[r2SCAN ΔSCF] m-HfO2(001) between two TaN(001) contacts, N atom (bonded to 5 Ta at 2.03 to 2.15 Å; 4.3 Å into the electrode from the electrode's outer plane) in a stack (remark: atoms' shifts narrowly missed their lab check; one small model of the interface; the stack has a lower, rebuilt form): BE(N 1s) from the Fermi level after calibration against a single measured line = 397.42 eV, shift in N 1s binding energy from its average over the electrode's interior nitrogen atoms = -0.29 eV
[PBEsol ΔSCF on r2SCAN+rVV10 geometries] InGaZnO4 (amorphous, bare surface), N atom (bonded to 2 C and Ta, and to Ga of the surface) of intact adsorbed Ta(NMe2)5, at a coverage of 0.86/nm² (remark: its lab check passed, but had no case like this; one small patch, and a learned potential made the glass; partly dissociated, with a bond stretched by over 18%; at best metastable, as a reacted form is lower; a bond of the surface opens): N 1s BE (vs. E_vac of the adsorbate-free surface, one-point calibration to experiment) = 404.29 eV
[HSE06 ΔSCF on r2SCAN+rVV10 geometries] hydroxylated (0001) surface of α-Al2O3 with a bridging OH density of 15.3 nm⁻², N atom (in C9H24HfN3; bonded to 2 C and Hf; one of 3 alike) of the adsorbed product of the step O-H* + Hf(NEtMe)4 → O-Hf(NEtMe)3* + HNEtMe, at a coverage of 0.73/nm² (remark: its lab check passed, but had no case like this; the product may have lower forms): N 1s BE (vs. E_vac of the adsorbate-free surface, one-point calibration to experiment) = 401.23 eV
[r2SCAN ΔSCF on r2SCAN+rVV10 geometries] TiN(111), with a full layer of O in the places of the next N, surface N atom (bonded to 6 Ti; 2.2 Å below the surface's top heavy atom; one of 12 alike) (remark: its lab check passed, but had no case like this; an idealized termination): N 1s core-electron binding energy (CEBE) from EF on a scale anchored to one measured line = 397.15 eV, N 1s relative binding energy (substrate line set to zero) = -0.07 eV, initial-state term of ΔEB(N 1s) relative to the substrate line = -0.09 eV, relaxation contribution to the N 1s chemical shift with respect to the substrate peak = 0.02 eV
[PBEsol ΔSCF on r2SCAN+rVV10 geometries] amorphous SiO2 with a surface OH density of 4.1 nm⁻², N atom (in C3H8HfN; bonded to 2 C and Hf) of the adsorbed product of the step O-H* + (O)2Hf(NEtMe)2* → (O)3Hf(NEtMe)* + HNEtMe (earlier: Hf(NEtMe)4 binds at O-H and loses NEtMe as HNEtMe, then the grafted group loses NEtMe as HNEtMe to another O-H), at a coverage of 0.69/nm² (remark: its lab check passed, but had no case like this; one small patch, and a learned potential made the glass; the surface is metastable, as it has a lower form; the product may have lower forms): N 1s BE (vs. E_vac of the adsorbate-free surface, one-point calibration to experiment) = 403.84 eV
[r2SCAN ΔSCF on r2SCAN+rVV10 geometries] Mo(110), with half a layer of O in threefold hollows (2×1), N atom (bonded to 2 C and Hf, and to Mo of the surface; one of 2 alike) of intact adsorbed HfCp(NMe2)3, coverage 0.89 per nm² (remark: its lab check passed, but had no case like this; at best metastable, as a reacted form is lower): N 1s core-electron binding energy (CEBE) from EF on a scale anchored to one measured line = 398.12 eV
[HSE06 ΔSCF on r2SCAN+rVV10 geometries] bare (10-10) face of AlN, surface N atom (bonded to 3 Al, and to In of the adsorbate; level with the adsorbate-free surface's top heavy atom; one of 2 alike) beside intact adsorbed InMe3, at a coverage of 1.08/nm² (remark: its lab check passed, but had no case like this; partly dissociated, with a bond stretched by over 18%; at best metastable, as a reacted form is lower): N 1s BE (vs. E_vac of the adsorbate-free surface, one-point calibration to experiment) = 401.26 eV, N 1s relative binding energy (substrate line set to zero) = 0.14 eV
[RPBE ΔSCF on r2SCAN+rVV10 geometries] (111)-oriented CoSi2 with a bare surface ending in the atomic planes Si, Co, Si, N atom (bonded to 2 C and Hf) of intact adsorbed Hf(NEtMe)4, at a coverage of 0.91/nm² (remark: its lab check passed, but had no case like this; the hole is probably overscreened in this small cell): N 1s core-electron binding energy (CEBE) from EF on a scale anchored to one measured line = 398.11 eV
[PBEsol ΔSCF on r2SCAN+rVV10 geometries] adsorbate-free W (110) facet, N atom (bonded to H, N and C, and to W of the surface) of intact adsorbed 1,2,4-triazole, at a coverage of 0.88/nm² (remark: its lab check passed, but had no case like this): N 1s core-electron binding energy (CEBE) from EF on a scale anchored to one measured line = 400.66 eV
[PBEsol ΔSCF on r2SCAN+rVV10 geometries] β-Si3N4(0001) termination carrying 6.0 NH2 + 6.0 NH per nm², surface N atom (bonded to 2 H, and to C of the adsorbate; 1.7 Å above the adsorbate-free surface's top heavy atom) beside reacted MeCHO (turned into C2H6NO (with NH2 from the slab, on Si)), at a coverage of 0.67/nm² (remark: its lab check passed, but had no case like this; other products may be lower): N 1s BE (vs. E_vac of the adsorbate-free surface, one-point calibration to experiment) = 403.10 eV, N 1s relative binding energy (substrate line set to zero) = 2.55 eV
[r2SCAN ΔSCF on r2SCAN+rVV10 geometries] Ru(0001), with a full layer of H in fcc hollows, N atom (in C8H25MoN4; bonded to H, 2 C and Mo) of reacted Mo(NMe2)4 (turned into C8H25MoN4 (with H from the slab, on Ru)), coverage 0.99 per nm² (remark: its lab check passed, but had no case like this; other products may be lower): N 1s core-electron binding energy (CEBE) from EF on a scale anchored to one measured line = 399.59 eV
[r2SCAN ΔSCF on r2SCAN+rVV10 geometries] adsorbate-free Rh (111) facet, N atom (bonded to 2 C and Si, and to Rh of the surface; one of 2 alike) of intact adsorbed SiMe2(NMe2)2, at a coverage of 1.01/nm² (remark: its lab check passed, but had no case like this): N 1s core-electron binding energy (CEBE) from EF on a scale anchored to one measured line = 399.65 eV